Computed values

Within r2SCAN+rVV10, hexagonal Ho (10-10)/triclinic CaGe₂O₅ (10-1), coincidence cell 3 is found to have a shortest nearest-neighbor distance across the interface of 2.08 Å and an interface dipole barrier of -1.71 eV.

Fddd TiGe2(111) on F-43m AgI(110) was studied in r2SCAN+rVV10, where its shortest nearest-neighbor distance across the interface equals 2.57 Å and its interface dipole barrier equals -0.621 eV.

body-centered cubic Mo (110)/orthorhombic NdRhO₃ (100) was studied in r2SCAN+rVV10, where its shortest nearest-neighbor distance across the interface equals 2.02 Å and its interface dipole barrier equals 0.441 eV.

Within r2SCAN+rVV10, tetragonal MoO₂ (001)/cubic PbS (100), coincidence cell 2 is found to have a shortest nearest-neighbor distance across the interface of 2.36 Å and an interface dipole barrier of 0.229 eV.